Calculated properties

* strontium aluminum tantalate (P4/mmm, no. 123), started as P4/mmm (form 1): GGA-PBEsol formation energy -3.10 eV/atom
* BaCa2Cd (Cmcm, no. 63): r2SCAN meta-GGA formation energy -0.18 eV/atom
* MgCrH6 (R-3, no. 148): GGA-PBEsol formation energy 0.19 eV/atom
* Nb2AlC MAX phase: WC (remark: doubtful: it includes the strain energy of another functional's geometry) formation energy -0.60 eV/atom
* Sn5Ge6C (P3m1, no. 156): MS-PBEl formation energy 0.37 eV/atom
* Pd2PtCd2S8 (C2/m, no. 12): GGA-PBEsol formation energy -0.32 eV/atom
* Nb4Co3Ni3Al2 (Pm, no. 6): GGA-PBEsol formation energy -0.35 eV/atom
* Cu2HgHfS3Se (Cm, no. 8): vdW-DF2 formation energy -0.70 eV/atom
* Ti6NiBi2 (P-62m, no. 189): GGA-PBEsol formation energy -0.26 eV/atom
* LuNi2Ge2 (I4/mmm, no. 139): HSE06 hybrid DFT formation energy -0.68 eV/atom
* AgSnBi2Te4 (P2/m, no. 10): DFT-LDA (remark: doubtful: it includes the strain energy of another functional's geometry) formation energy -0.11 eV/atom
* ZrCrW (P-4m2, no. 115): GGA-PBEsol formation energy -0.06 eV/atom